Calculated properties

| crystal | space group | case | theory | remark | result |
|---|---|---|---|---|---|
| In3Ga5Sb8 | P3m1 | neutral vacant In site (site 3 of 3), 48 atoms per supercell | DFT-r2SCAN | doubtful: the moment doesn't fit the electron count, so bands are partly filled on this k-mesh | total spin magnetic moment of the cell 0.558 Bohr magnetons; largest on-site spin moment 0.132 Bohr magnetons |
| In3TeSeS | P3m1 | neutral vacant Se site (site 2 of 2), 36 atoms per supercell | DFT (LDA) | - | theoretical largest energy gap near the Fermi level 0.280 eV; theoretical HOMO-LUMO energy gap ΔEHL 0.280 eV |
| γ-MnO2(0 0 1) slab | C2/m | t_film = 19.6 Å | DFT-r2SCAN | not the ground state | net spin moment 1.00 μ_B/atom |
| In2Te | - | (100)-oriented slab, roughly 9 Å in thickness, outermost In sites occupied by Au | DFT-PBEsol | - | vacuum work function 4.91 eV |
| Y2CuAs2(11-20) slab | P63/mmc | t_film = 8.1 Å | DFT-r2SCAN | - | γ_surf 1.40 J m⁻² |
| Hf2GaC | R3m | Ge substituting for Ga, 1 in 7 | PET-MAD-S 1.6 (machine-learned potential) | - | substitution energy E_sub -0.28 eV |
| Sc3CuZn3Si2 | P31m | In substitutional on Si, 1 out of 6 | DFT-PBEsol | - | substitution energy E_sub 1.39 eV |
| LuScS2Br2 | - | I substitutional on Br (next to 2 Lu) in a sheet, 1 out of 12 | N12-SX | doubtful | electron affinity χ 3.91 eV |
| Ba2CuZn3Sn4 | C222 | Ge substitutional on Sn (site 1 of 3), 1 out of 12 | DFT-PBEsol | - | electronic DOS in a window of about ±0.4 eV centered on the Fermi energy 0.326 states/eV per atom |
| rhombohedral BaBiO3 | - | Se substitutional on Bi (site 2 of 2), 1 out of 6 | DFT-PBEsol | - | substitution energy E_sub 0.82 eV |
| Ti2AlN | P63/mmc | Mg substitutional on Al, 1 out of 8 | r²SCAN+SOC | - | substitution energy E_sub 1.19 eV |
| Th7Te12 | P-6 | neutral N interstitial, 38 atoms per supercell | HSEsol | - | electronic DOS in a window of about ±0.4 eV centered on the Fermi energy 0.194 states/eV per atom |
| Rb2NiCl5(1 0 0) slab | I4mm | t_film = 7.0 Å | r²SCAN+rVV10 | - | net spin moment 0.12 μ_B/atom |
| ScTiAg4 | P4/mmm | (110) surface, 9.7 Å film | DFT-r2SCAN | - | electronic DOS in a window of about ±0.2 eV centered on the Fermi energy 0.548 states/eV per atom; spin polarisation of the electronic states near the Fermi level -18.03 %; largest on-site spin moment 1.433 Bohr magnetons |
| SrBiO2Cl(0 1 0) slab | P21/m | t_film = 8.4 Å | r²SCAN+D4 | - | γ_surf 0.60 J m⁻² |
| Rb3BiF6 | R3 | - | DFT-HSE06 | - | theoretical largest energy gap near the Fermi level 6.254 eV; theoretical HOMO-LUMO energy gap ΔEHL 6.254 eV |
| La2AlGe2 | P4/mbm | neutral H interstitial, 30-atom cell | HISS | - | electronic DOS in a window of about ±0.4 eV centered on the Fermi energy 0.380 states/eV per atom |
| HfCrS2Te2 | P2/m | - | DFT (LDA) | doubtful: the k-mesh, or the interpolation on it, may be too coarse | electronic DOS in a window of about ±0.2 eV centered on the Fermi energy 0.465 states/eV per atom; spin polarisation of the electronic states near the Fermi level 52.57 % |
| SnGeSe2 | P21/c | - | rVV10 | - | effective mass of electrons 0.26 m₀ |
| Mg2CdZn5O8 | P3m1 | neutral Cd-on-Mg antisite defect (site 2 of 2), 48-atom supercell, referenced to the pure elements | DFT-PBEsol | - | ΔEf 3.45 eV |
| Hf3Au5 | P4/mmm | neutral Au-on-Hf antisite (10-fold site), 32-atom cell, Au-rich | DFT-PBEsol | - | ΔEf 0.14 eV |
| Ag3Cu7(1 1 0) slab | P4mm | t_film = 3.9 Å | r²SCAN+SOC | doubtful | electronic DOS in a window of about ±0.2 eV centered on the Fermi energy 0.264 states/eV per atom |
| TlCuHfS3 | Cmcm | - | DFT-HSE06 | - | mean atomic volume 21.7 Å3/atom |
| Cs2IrFCl5 | I4mm | neutral vacant Cl site (site 1 of 2), 36-atom supercell, referenced to the pure elements | vdW-DF-cx | doubtful: it includes the strain energy of another functional's geometry | ΔEf 2.65 eV |